Relaxed structures from a DFT study of a Ge dangling bond (backed by three O) near the interface of nitrided GeO2 on Ge(001)

They can include metastable forms and reference structures, such as a clean host or a free molecule. Learned potentials proposed many of the starting structures, and made any amorphous part.

A reaction's end (FGe125H4N8O56, net moment 1 μB), relaxed in HSE06:
194
Lattice="11.3532 0 0 0 11.3532 0 0.4159 -0.037 28.0251" pbc="T T T"
O 5.143 0.345 0.099
O 5.632 5.507 0.223
O 0.167 6.212 0.212
H 7.542 9.527 0.463
Ge 4.556 10.121 0.702
Ge 6.982 6.526 0.769
Ge 1.243 0.931 0.87
Ge 4.47 4.415 1.024
Ge 1.515 7.092 1.041
Ge 10.669 10.614 0.99
Ge 9.562 3.569 1.086
Ge 7.702 1.938 1.221
Ge 6.517 8.883 1.44
Ge 0.201 2.735 2.215
Ge 8.608 5.515 2.293
Ge 0.159 8.683 2.268
Ge 2.979 11.209 2.27
Ge 8.839 0.11 2.375
Ge 5.806 2.856 2.394
Ge 2.951 5.685 2.411
Ge 10.066 7.093 3.562
Ge 7.355 9.887 3.551
Ge 4.378 1.34 3.662
Ge 1.547 4.173 3.688
Ge 10.191 1.475 3.839
Ge 4.401 7.097 3.769
Ge 1.603 9.893 3.809
Ge 7.212 4.247 3.852
Ge 0.124 5.654 5.033
Ge 5.86 11.26 5.005
Ge 2.974 2.766 5.106
Ge 8.675 8.468 5.056
Ge 8.687 2.836 5.197
Ge 5.821 5.702 5.195
Ge 3.015 8.49 5.195
Ge 0.197 11.343 5.194
Ge 7.254 1.332 6.492
Ge 4.382 4.21 6.527
Ge 1.56 7.014 6.517
Ge 4.46 9.922 6.54
Ge 10.091 9.886 6.517
Ge 1.59 1.399 6.602
Ge 10.096 4.284 6.556
Ge 7.263 7.122 6.559
Ge 5.833 2.777 7.897
Ge 0.16 8.463 7.92
Ge 8.678 11.311 7.94
Ge 0.153 2.842 7.97
Ge 2.981 5.625 7.961
Ge 8.682 5.697 7.953
Ge 5.842 8.51 7.986
Ge 3.031 11.323 7.957
Ge 7.239 4.241 9.297
Ge 1.605 9.866 9.339
Ge 4.427 1.391 9.357
Ge 10.075 1.406 9.379
Ge 1.575 4.225 9.402
Ge 4.405 7.062 9.385
Ge 10.107 7.087 9.373
Ge 7.273 9.922 9.383
Ge 0.177 11.285 10.729
Ge 5.844 -0.01 10.765
Ge 3.008 2.787 10.776
Ge 8.629 2.874 10.759
Ge 5.846 5.624 10.768
Ge 0.169 5.677 10.783
Ge 2.996 8.478 10.831
Ge 8.686 8.495 10.777
Ge 1.605 1.318 12.155
Ge 7.185 1.471 12.168
Ge 4.428 4.196 12.187
Ge 10.05 4.314 12.174
Ge 7.276 7.063 12.178
Ge 4.471 9.918 12.207
Ge 10.122 9.887 12.181
Ge 1.566 7.046 12.261
Ge 8.668 0.051 13.439
Ge 11.46 2.773 13.414
Ge 3.032 5.579 13.608
Ge 5.895 8.476 13.61
Ge 3.067 11.323 13.639
Ge 5.756 2.794 13.707
Ge 8.68 5.747 13.687
Ge 11.462 8.446 13.683
Ge 10.041 1.441 14.869
Ge 1.509 4.079 14.852
Ge 7.338 10.023 14.904
Ge 7.269 4.231 14.999
Ge 4.466 7.035 14.994
Ge 1.63 9.875 14.979
Ge 4.358 1.365 15.245
Ge 9.975 7.197 15.29
Ge 11.553 0.064 16.159
Ge 0.327 5.684 16.224
Ge 8.716 2.853 16.343
Ge 2.75 8.123 16.321
Ge 6.017 5.78 16.407
Ge 2.496 2.531 16.512
O 1.67 6.763 16.521
Ge 9.032 9.256 16.506
Ge 5.95 11.265 16.485
O 7.241 6.984 16.93
N 1.22 1.294 17.187
H 9.641 3.691 17.219
N 10.442 10.29 17.177
O 4.952 10.158 17.449
Ge 7.209 1.587 17.759
O 11.526 4.759 17.754
O 5.335 5.245 17.947
O 5.684 2.481 18.011
N 2.929 3.596 18.009
O 3.158 8.226 18.025
N 8.058 9.381 18.111
Ge 7.307 7.769 18.508
Ge 4.667 3.767 18.586
Ge 4.518 9.021 18.706
Ge 1.542 0.623 18.837
Ge 1.525 4.444 18.84
Ge 11.081 9.611 18.775
O 1.353 10.233 18.791
O 11.18 7.875 18.886
O 5.716 7.857 19.162
O 3.189 0.922 19.286
N 8.161 1.131 19.308
O 8.331 6.864 19.548
Ge 8.415 10.632 19.458
O 1.856 5.981 19.587
O 8.524 4.029 19.82
O 10.01 10.201 20.039
O 0.411 0.946 20.115
O 0.908 3.582 20.211
Ge 0.472 6.873 20.174
O 4.115 9.701 20.241
O 4.809 3.779 20.328
Ge 3.901 0.001 20.601
Ge 8.427 2.449 20.619
Ge 8.852 5.585 20.572
O 7.229 10.13 20.632
O 5.376 0.881 20.808
O 10.557 5.843 20.812
Ge 11.607 2.311 21.168
Ge 5.367 2.52 21.411
O 1.11 7.859 21.445
O 9.903 2.36 21.569
O 7.079 2.673 21.755
O 2.858 0.095 21.976
O 8.014 5.671 22.108
Ge 7.403 9.987 22.337
O 1.208 2.249 22.641
O 8.204 8.475 22.588
O 4.172 2.569 22.705
Ge 2.771 1.525 22.968
O 5.72 7.247 22.969
F 5.818 10.055 22.985
Ge 7.438 6.995 23.079
Ge 1.496 7.461 23.09
O 8.301 11.281 23.071
O 1.589 5.693 23.309
O 3.064 8.114 23.49
O 11.559 8.331 23.905
Ge 4.476 7.344 24.181
O 2.929 0.928 24.586
O 4.163 5.657 24.55
Ge 2.502 5.179 24.745
Ge 8.565 -0.004 24.808
O 7.79 6.821 24.754
H 7.292 4.021 25.048
O 9.419 1.468 25.189
Ge 11.079 9.374 25.211
O 9.392 9.858 25.218
O 0.457 10.967 25.248
O 2.55 3.53 25.306
O 6.954 -0.024 25.53
N 8.198 4.132 25.481
O 10.425 5.862 25.639
O 4.895 8.165 25.671
Ge 2.048 0.042 25.803
Ge 8.685 5.814 25.837
O 1.836 6.338 25.86
O 5.046 2.089 26.038
O 2.65 9.799 26.118
Ge 8.91 2.72 26.326
Ge 3.43 2.603 26.557
Ge 11.642 6.653 26.579
O 11.337 8.382 26.632
Ge 6.291 1.063 26.742
Ge 3.893 8.872 26.932
N 2.285 1.252 27.147
O 10.194 3.406 27.317
N 7.722 1.911 27.438
O 8.446 6.598 27.377
H 10.48 10.3 27.649
O 3.715 3.694 27.897
O 3.124 7.622 27.898
